DFT-LDA gives the zirconium molybdenum nitride ZrMoN in P4/nmm (compare: mixture) a volume V calculated within the local density approximation (LDA) of 12.94 A^3/atom and a LDA-calculated formation enthalpy ΔHf at 0 K of -1.403 eV/atom.